DFT results

At the r2SCAN energies of spin-polarised determinants level, VV (q = 0) in 3C-SiC with one back Sn and strain components (+1.5%, −2%, −0.5%) shows an E(S=0) − E(S=1) of 0.11 eV.